Computed values

We ran PBE on Si substituting for As (next to 2 Al and 2 Ga) in Ga2AlAs3 [P2] (1 in 12) and found that its energy of substitution is 1.68 eV.

We ran MACE-MPA-0 (machine-learned potential) on rhombohedral Sn<sub>8</sub>Sb<sub>4</sub>Br<sub>3</sub>Cl [R-3m, no. 166] and found that its modulus of rigidity (Hill average) is 9.41 GPa, its aggregate Young's modulus Y (VRH) is 25.63 GPa, its elastic stiffness c11 is 47.02 GPa, its elastic stiffness c12 is 25.92 GPa, its elastic stiffness c13 is 25.10 GPa and its elastic stiffness c33 is 35.95 GPa.

We ran PBEsol on a Si substitutional on B (Si<sub>B</sub>) in hexagonal InB<sub>2</sub>N<sub>3</sub> [P6<sub>3</sub>/mcm, no. 193] (1/12 substitution) and found that its calculated largest eigenvalue gap in the neighborhood of the Fermi level is 1.172 eV and its calculated E<sub>gap</sub> (HOMO-LUMO) is 0.000 eV.

When hexagonal Ti<sub>2</sub>NCl [P-6m2, no. 187] is calculated with PBE, the DOS within ~0.2 eV of E<sub>F</sub> is 0.501 states/eV per atom, the average Fermi velocity is 2.688 10⁵ m/s, the modulus of rigidity (Hill average) is 106.9 GPa, the aggregate Young's modulus Y (VRH) is 254.7 GPa, the elastic stiffness c11 is 301.1 GPa and the elastic stiffness c12 is 79.93 GPa.

We ran PBEsol on tetragonal SrCo<sub>2</sub>As<sub>2</sub>(101) [I4/mmm, no. 139] (3.7 Å thick film) and found that its γ<sub>surf</sub> is 1.13 J/m^2.

We ran SevenNet-0 (machine-learned potential) on TiNb2Co4Al5 [Pm] and found that its formation energy is -0.39 eV atom⁻¹.

When monoclinic FeTi<sub>2</sub>S<sub>4</sub>(001) [C2/m, no. 12] (5.0 Å thick film) is calculated with PBE (remark: doubtful), the γ<sub>surf</sub> is 1.44 J/m^2.

When orthorhombic Hf<sub>2</sub>GaSi [Pmn2<sub>1</sub>, no. 31] is calculated with PET-OMat-S (machine-learned potential), the K<sub>0</sub> is 135 GPa.

We ran SCAN on monoclinic Cu<sub>3</sub>In<sub>2</sub>AlO<sub>6</sub>(100) [C2/m, no. 12] (7.0 Å thick film) and found that its EA is 5.51 eV.

When monoclinic Ta<sub>2</sub>WMoC<sub>4</sub> [C2, no. 5] is calculated with PBE, the DOS within ~0.4 eV of E<sub>F</sub> is 0.534 states/eV per atom.

We ran EAM (force field) on the (110) surface of Ta2W2Mo [I4mm] (4.6 Å film) and found that its γ<sub>surf</sub> is 2.19 J/m^2.

We ran PBE+D3(BJ) on a vanadium substitutional on W (site 4 of 4) in trigonal ordered WS<sub>1.25</sub>Se<sub>0.75</sub> [P3m1, no. 156] (1/12 substitution) and found that its unit-cell parameter a is 3.200 Å, its lattice parameter c is 24.58 Å, its mean dopant-site bond length (CN = 6) is 2.415 Å and its ΔV<sub>atom</sub>/V<sub>atom</sub> is -0.562 %.